Compound; Space group; Functional; Remark; Result
AuPF6; Fm-3m; GGA-PBEsol; -; average volume per atom 17 A^3/atom
LiTlTiF₆; P312, trigonal; DFT-LDA; doubtful; effective mass of electrons 7.50 m0
UPdBi₂; P4/nmm, tetragonal; HSE12s; -; "DOS near E_F (about ±0.4 eV) 0.436 states/eV per atom; maximum local spin moment 2.616 μB"
GaAlBAs3; Cm; HSE06 hybrid DFT; -; formation energy from the elements -0.3 eV atom⁻¹